Simulation summary

With AM05, we obtain for LaFeO3 (Imma) a density of electronic states g(E) within roughly 0.2 eV on either side of the Fermi level of 0.555 states/eV per atom, a spin polarization P close to the Fermi level of -62.37 % and a maximum atom-resolved spin moment of 2.594 Bohr magnetons. When LaFeO3 (Pnma) is measured, the ordered moment is 4.6 μB (for Fe).

Calculations on Hf2TaNbC4 (P2/m) (on the lattice of Ti2TaNbC4) with HSE06 yield a density of electronic states g(E) within roughly 0.2 eV on either side of the Fermi level of 0.233 states/eV per atom.

With PET-MAD-S 1.6 (machine-learned potential), we obtain for AgAuZnGeTe4 (I-4) a lowest ω_opt(Γ) (< 0 if imaginary) of 21.35 cm⁻¹.

With r2SCAN+rVV10+SOC, we obtain for Ag5Cu4 (#139) a formation energy from the elements of 0.12 eV/atom.